At the rev-vdW-DF2 level, a 2D slab of Bi2Sb2SeTe5 [Pm] (1-layer slab) (remark: doubtful) shows a CBM depth below vacuum of 4.52 eV. At the PBEsol level, the (0001) face of A-type Sc2O3 (thickness t = 11.1 Å) shows a CBM depth below vacuum of 3.18 eV. At the HSE06 level, a 2D slab of HfZrSeS3 shows a CBM depth below vacuum of 5.04 eV. At the PBE level, the (110) face of zinc-blende GaN [F-43m] (thickness t = 11.3 Å) shows a CBM depth below vacuum of 4.12 eV. Experimentally, GaN (P63mc) has an electron affinity of 4.1 eV. At the PBE level, the (11-20) face of MgZnO2 [R-3m] (thickness t = 6.0 Å) shows a CBM depth below vacuum of 3.46 eV. According to LDA, the (001) face of periclase (MgO) (thickness t = 12.7 Å) has a CBM depth below vacuum of 1.70 eV. Measurements on MgO (Fm-3m) find an electron affinity of 1 eV. At the LAK level, the (11-20) face of InAl4P3As2 [R3m] (thickness t = 8.0 Å) shows a CBM depth below vacuum of 3.97 eV. At the r2SCAN level, the (100) surface of Ga2AlAs2Sb [I-4m2] (8.4 Å film) shows a CBM depth below vacuum of 3.97 eV. At the RPBE level, the (010) face of NbVO5 [Cm] (thickness t = 9.3 Å) shows a CBM depth below vacuum of 4.66 eV. According to PBEsol, the (100) surface of Ga5P4Sb [I-4m2] (7.9 Å film) has a CBM depth below vacuum of 4.17 eV. At the PBE+D3(BJ) level, a 2D slab of PbSnO2 [P4/nmm] (layer count 3) (remark: doubtful) shows a CBM depth below vacuum of 2.51 eV. At the HSE06 level, Si_Bi in a sheet of BiTeI (+0.75% in-plane biaxial strain, 14.3% Si doping) (remark: doubtful) shows a CBM depth below vacuum of 4.79 eV. At the revPBE+D3(BJ) level, a 2D slab of CdCl2 [R-3m] (layer count 2) shows a CBM depth below vacuum of 3.98 eV. According to HSE06@PBE, the (100) face of MgZnF4 [Cmmm] (thickness t = 6.5 Å) has a CBM depth below vacuum of 3.98 eV. According to PBEsol, the (11-20) face of Zn2SeTe [P3m1] (thickness t = 6.2 Å) has a CBM depth below vacuum of 3.53 eV. At the WC level, the (110) face of In2NP [Pmc21] (thickness t = 13.3 Å) shows a CBM depth below vacuum of 4.54 eV. At the WC level, the (11-20) surface of In2CS [R3m] (11.5 Å film) shows a CBM depth below vacuum of 4.45 eV. According to LDA, the (010) face of m-ZrO2 (thickness t = 5.2 Å) (remark: doubtful: the cell's symmetry or starting geometry may have kept it from a lower structure) has a CBM depth below vacuum of 1.80 eV. Experiment gives ZrO2 (phase not stated) an electron affinity of 2.07 eV. At the PBE0@PBE level, the (100) face of GaAl4P3As2 [Imm2] (thickness t = 5.9 Å) shows a CBM depth below vacuum of 4.59 eV. At the RPBE level, the (100) face of SnO2 [P42/nmc] (thickness t = 14.4 Å) shows a CBM depth below vacuum of 6.11 eV. In the lab, SnO2 (P42/mnm) shows an electron affinity of 4.3 eV. At the PBE+D3(BJ) level, a 2D slab of WSSe [Cm] (1-layer slab) (remark: doubtful) shows a CBM depth below vacuum of 3.95 eV. According to HSE06, a 2D slab of WMoS4 has a CBM depth below vacuum of 4.10 eV. According to LDA, a 2D slab of CdI2-type GeI2 (1-layer slab) has a CBM depth below vacuum of 3.84 eV. At the HSE06 level, the (001) surface of alpha-cristobalite SiO2 [P43212] (7.0 Å film) shows a CBM depth below vacuum of 4.09 eV. In the lab, SiO2 (amorphous) shows an electron affinity of 0.9 eV (298 K). According to PBEsol, the (100) face of KAg2AsO4 [I-42m] (thickness t = 14.7 Å) has a CBM depth below vacuum of 4.81 eV. At the PBE level, the (110) face of TiPtSi [F-43m] (thickness t = 8.3 Å) shows a CBM depth below vacuum of 4.06 eV. At the PBE level, the (010) face of o-HfO2 [Pca21] (thickness t = 5.1 Å) shows a CBM depth below vacuum of 3.72 eV. As measured, HfO2 (phase not stated) has an electron affinity of 2.7 eV. According to PBE, the (010) face of In2Ga3P5 [Cm] (thickness t = 8.0 Å) has a CBM depth below vacuum of 3.96 eV. According to HSE06@PBE, the (110) face of zinc-blende BP (thickness t = 20.9 Å) has a CBM depth below vacuum of 4.73 eV. At the PBE level, the (10-10) surface of wurtzite GaSb [P63mc] (15.2 Å film) shows a CBM depth below vacuum of 4.04 eV. As measured, GaSb (cubic, F-43m) has an electron affinity of 4.06 eV (300 K). At the PBEsol+D3(BJ) level, a sheet of CdHgBr4 [C2/m] (1 layer) shows a CBM depth below vacuum of 4.95 eV. According to LDA, the (11-20) face of CdZnSe2 [P3m1] (thickness t = 6.3 Å) has a CBM depth below vacuum of 3.98 eV.